First-principles data

Q: What does DFT (PBE) give for tetragonal zirconium dioxide?
A: The formation enthalpy is -3.42 eV atom⁻¹.
Experiment gives ZrO2 (monoclinic, P21/c) a formation enthalpy of -1094.3 kJ/mol, or -3.7806 eV/atom (298 K).

Task: estimate the DFT-LDA result for monoclinic ordered PbS₀.₂₅Se₀.₆₂₅Te₀.₁₂₅ (No. 6) (remark: doubtful: it includes the strain energy of another functional's geometry).
Answer: formation enthalpy -0.49 eV atom⁻¹

Task: estimate the DFT (PBEsol) result for rhombohedral AsGeMgP (No. 160).
Answer: formation enthalpy -0.07 eV atom⁻¹

Q: What does LAK give for trigonal calcium nitride hydride (Ca₂NH) (No. 164)?
A: The formation enthalpy is -0.81 eV atom⁻¹.